Calculated properties

α-cristobalite SiO$_2$(101) surface with 4.9 single silanol groups per nm², band of the O-H stretch of hydrogen-bonded OH bonded to Hf and Si (one mode per cell) at the reacting site before the step O-HfCl3* + H2O2 → O-HfCl2(OOH)* + HCl (earlier: HfCl4 binds at O-H and loses Cl as HCl), lateral cell size 1.6 nm² by PBEsol -> mean length of the bonds involved in the stretch 0.998 Å
Si(100)-(2×1), with one OH and one H on each dimer, and every OH on the same side of the row, band of the Si-O stretch of O bonded to Hf and Si (mixed with the symmetric Hf-O stretch of O bonded to Hf and Si; the higher in wavenumber of 2 such; one mode per cell) at the reacting site after the step O-H* + O-HfCl3* → (O)2HfCl2* + HCl (earlier: HfCl4 binds at O-H and loses Cl as HCl), 1.2 nm² cell by rev-vdW-DF2 (remark: the product may have lower forms) -> mean length of the bonds involved in the stretch 1.687 Å